| Formula | Case | Method | Remark | log10 of the equilibrium fractional coverage by the intact molecule at 250 °C, ignoring reactions |
|---|---|---|---|---|
| amorphous HfO2 with 6.7×10¹⁴ OH/cm² | HfCl4 adsorbed on a full inhibitor layer of methanethiol (bound by MeSH + OH* → CH3S* + H2O; 3.3 per nm²), less one molecule per cell,, 1.19 nm² cell, gas at 10 Pa | transition-state theory on r2SCAN+rVV10 | not checked against measurements; one patch of a glass that a learned potential made; with estimated vibrations | 0.0 |
| pristine (100) surface of TiN | RuO4 adsorbed on a full inhibitor layer of hexafluoroacetylacetone (enol) (bound by Hhfac → C5HO2F6* + ½ H2; 2.8 per nm²), less one molecule per cell,, 1.78 nm² cell, gas at 10 Pa | transition-state theory on r2SCAN+rVV10 | not checked against measurements; its electronic state is in doubt; with estimated vibrations | 0.0 |